DFT results

formula	space group	case	theory	remark	result
BuPO3H2 adsorbed on hydroxylated monoclinic ZrO2(-111), with 4.5 bridging OH per nm²	-	coverage 0.75 per nm², intact	r2SCAN+rVV10	at best metastable, as a reacted form is lower in r2SCAN+rVV10	shortest bond from adsorbate O to surface Zr 2.18 Å; shortest hydrogen bond (O-H···O, from the adsorbate's H to the acceptor) 1.49 Å; largest change in O-H bond length on adsorption 0.072 Å; largest change in P-O bond length on adsorption -0.045 Å
amorphous InGaZnO4 generated with a cooling rate of 3 K/ps	-	Ga atom (neighbours O at 1.83, 1.83, 1.83 and 1.92 Å; nearest metal In at 2.93 Å), defect-free quenched configuration #7	LAK ΔSCF on r2SCAN geometries	not checked against measurements; a learned potential made the glass	core-level Ga 2p binding-energy shift (relative to its element's mean in the defect-free film) 0.34 eV
gas-phase reaction CH3CH2OH → CH3CHOH + H	-	-	rev-vdW-DF2//PBE0-D3(BJ)	not checked against measurements	reaction enthalpy at 298 K 384.6 kJ/mol
O(2×2)/Ru(0001) surface with hcp-site O at 1/4 ML coverage	-	C atom (in C4H10Ga; bonded to 3 H and C; one of 2 alike) of reacted GaEt3 (split into C4H10Ga (on Ru) and C2H5 (on Ru)), surface coverage 0.99 nm⁻²	RPBE ΔSCF on r2SCAN+rVV10 geometries	its lab check passed, but had no case like this; other products may be lower	core-level C 1s binding energy (from the Fermi level, calibrated to one measured line) 284.11 eV
gaseous AlMeCl2(AsH3)	-	-	PBE0-D3(BJ)	-	dipole moment 4.67 D; HOMO energy -8.09 eV; calculated HOMO-LUMO gap 7.15 eV; zero-point energy 165.9 kJ/mol; standard entropy at 298 K 422 J/(mol K); harmonic wavenumber of the strongest infrared band 527 cm-1
SiH2OCH3 adsorbed on Si-terminated NbSi2(10-12)	-	-	r2SCAN+rVV10//rev-vdW-DF2	the same calculation in rev-vdW-DF2 missed its lab check; the surface itself rearranges	formation energy (against CH4(g), H2O(g), SiH4(g) and H2(g)) -0.79 eV
Ne–Hf pair (neutral atoms, isolated)	-	lowest state found, E(AB) − E(A) − E(B)	scalar-relativistic ωB97M-V	not checked against measurements	interaction energy (0.6 Å apart) 571.4 eV; interaction energy (0.7 Å apart) 323.6 eV
gas-phase dissociative ionization e⁻ + AlHEt2 → AlEt2 + H⁺ + 2 e⁻	-	-	PBE0-D3(BJ)//ωB97X-D3(BJ)	not checked against measurements	thermochemical threshold energy at 0 K 17.02 eV
sinoite (disilicon dinitride oxide)	-	substitutional H on the N site	r2SCAN with HSE06 band edges	-	zero phonon line (electron capture at charge +2) 4.17 eV; relaxation energy (electron capture at charge +2) 1.57 eV; mean phonon energy (electron capture at charge +2) 68 meV; lower bound on the Huang Rhys factor (electron capture at charge +2) 23.0; classical barrier to nonradiative capture (electron capture at charge +2) 1.07 eV; emission width at 300 K (electron capture at charge +2) 0.83 eV
He–Cs pair (neutral atoms, isolated)	-	lowest state found, V(r)/(Z_1Z_2e²/4πε_0r)	scalar-relativistic r2SCAN	not checked against measurements	screening function (0.8 Å apart) 0.0358; screening function (0.9 Å apart) 0.0271; screening function (1 Å apart) 0.0210; screening function (1.1 Å apart) 0.0166; screening function (1.2 Å apart) 0.0132; screening function (1.3 Å apart) 0.0106
splitting of CH2CHCH2* into CH2CH* and CH2* on the NiSi2(111) surface with silicon as the outermost layer	-	-	rev-vdW-DF2	not checked against measurements	reaction energy (each species adsorbed separately) 0.81 eV
hexagonal TiSi2 (titanium disilicide)	P6_222	glide on (0001) with slip vector 1/3[11-20], slip between atomic layers separated by 2.19 Å	LDA on r2SCAN geometries	not checked against measurements	unstable stacking fault energy (relaxed only along the normal) 1496 mJ/m²
t-ZrO2:Y (P42/nmc) with 6.25% Y on the cation sublattice and 1.56% charge-compensating V_O on the O sublattice	-	in-plane cell vectors of the polar phase's (001) plane scaled by -3% biaxial strain, own orientation of lowest energy, one special quasi-random Zr30Y2O63 cell	r2SCAN+rVV10	-	mean Born effective charge of Y 3.99 e; mean Born effective charge of Zr 5.43 e; mean Born effective charge of O -2.71 e
Ag_Al in Al3Sc(111) (Al/Sc-terminated, site depth 2.5 Å)	-	-	rev-vdW-DF2	-	height of Ag above the clean surface's top atoms -2.51 Å; displacement of Ag from the lattice site 0.04 Å; distance from Ag to the nearest Al 2.85 Å; distance from Ag to the nearest Sc 2.93 Å; Bader charge of Ag -1.21 e; largest displacement of a host atom 0.13 Å
amorphous SiO2 surface with an OH density of 4.1 nm⁻²	-	tricarbonyl(trimethylenemethane)ruthenium adsorbed on a full inhibitor layer of pivalic acid (bound by tBuCOOH + OH* → C5H9O2* + H2O; 2.8 per nm²), 1.45 nm² supercell	ωB97M-V//r2SCAN+rVV10	not checked against measurements; one patch of a glass that a learned potential made; the slab has a lower form	molecular adsorption energy (negative if bound) -0.73 eV
anatase-phase TiO2 with 1 Be substituted for Ti and 2 H inserted interstitially in a cell of 16 formula units	-	lowest-energy config. found, stress σ = 0, s.g. P1	r2SCAN+rVV10	not checked against measurements	share of O in the valence band edge 0.96; share of Ti in the conduction band edge 0.97
gas-phase ion-pair formation e⁻ + ZnEt(OSiMe3) → Zn(OSiMe3)⁻ + C2H5⁺ + e⁻	-	-	ωB97M-V//ωB97X-D3(BJ)	not checked against measurements	thermochemical threshold energy at 0 K 9.04 eV
the gas-phase reaction SiMe3(NMe2) + H2O → SiMe2(NMe2)(OH) + CH4	-	-	transition-state theory on CCSD(T)//PBE0-D3(BJ)	not checked against measurements; the barrier from the reactants' complex may be much higher	log10 of the rate per molecule in s⁻¹ under 100 Pa of the co-reactant (200 °C) -19.8; log10 of the rate per molecule in s⁻¹ under 100 Pa of the co-reactant (300 °C) -16.0; log10 of the rate per molecule in s⁻¹ under 100 Pa of the co-reactant (400 °C) -13.4
gas-phase reaction GaMe2(NHEt) → GaMe2(NH2) + C2H4	-	-	transition-state theory on r2SCAN-D4//PBE0-D3(BJ)	not checked against measurements; a lower saddle may have been missed	log10 of the high-pressure rate constant in s⁻¹ (200 °C) -17.3; log10 of the high-pressure rate constant in s⁻¹ (300 °C) -11.9; log10 of the high-pressure rate constant in s⁻¹ (400 °C) -8.1
wurtzite GaN with 16.7% Y on the cation sublattice	-	(0001) film, 0% biaxial strain, one Ga40Y8N48 SQS, lowest-barrier unconstrained switching path found, 48 f.u.	DFT (LDA)	not checked against measurements	switching barrier 96.3 meV per formula unit
clean Si(001)-2×1 with +1.5% in-plane biaxial strain	-	reaction Ga (adatom) + Si (top layer) → Ga (top layer) + Si (adatom) (incorporation of an adatom), 2.44 nm² surface cell	HSE06-D3(BJ)//r2SCAN+rVV10	not checked against measurements	incorporation energy (negative if favourable) 0.05 eV
Si_ad on Si-terminated LaSi2(101) (ThSi2 type)	-	surface reconstructed within the as-cleaved cell, lowest-energy structure found	PBEsol + transition-state theory with r2SCAN vibrations	the same calculation in r2SCAN missed its lab check on pure metals' adatoms; a lower path may exist	log10 of the defect's own diffusion coefficient in cm²/s at 300 °C (across [010]) -9.1; log10 of the surface mass-transport diffusivity δD in cm³/s at 100 °C (across [010], stoichiometric crystal) -26.0; log10 of the surface mass-transport diffusivity δD in cm³/s at 300 °C (across [010], stoichiometric crystal) -20.0; log10 of the surface mass-transport diffusivity δD in cm³/s at 400 °C (across [010], stoichiometric crystal) -18.4
reaction Al(CH3)(Cp)* → Al(Cp)* + CH3* on Al-terminated θ-CuAl2(001)	-	-	r2SCAN+rVV10//rev-vdW-DF2	this method puts whole depositions too far uphill; a bond is so stretched that an adsorbate may be little more than its pieces	reaction energy (each species adsorbed separately) 0.04 eV
amorphous multicomponent oxide with In, Ga and Zn cations in a mole ratio of 5:1:6	-	O atom (of a hydroxyl; neighbours Zn at 2.09 Å (which has 5 O), In at 2.13 Å (6 O); H at 0.978 Å; 0.98 Å from the defect) at interstitial H (charge -1; as a hydroxyl; nearest metals In at 2.5 Å, In at 2.6 Å, Zn at 2.6 Å, Zn at 2.7 Å and In at 2.9 Å)	DFT (r2SCAN)	not checked against measurements; a learned potential made the glass; it may ionize in a larger cell; metals trap two of the electrons, and in HSE06 such forms are almost never as stable as charge +1; includes a lasting rearrangement of the glass; without the cell's charged background, about 0.2 eV higher per unit of positive charge; with the core hole its sign may differ	initial-state O 1s binding-energy shift (relative to its element's mean in the defect-free film) -0.26 eV; initial-state O 1s binding-energy shift (relative to the same atom without the defect) -0.06 eV